Calculated properties

With PBEsol, we obtain for wurtzite gallium phosphide (uniaxial strain ∥ [11-20]: +0.5%) an energy relative to the unstrained cell of 0.179 meV/atom and a uniaxial stress, positive in tension of 0.697 GPa.

Calculations on cubic tin nitride (space group I-43d, no. 220) (under 15 GPa pressure) with PBEsol yield a mean electron mass of 0.11 m_e.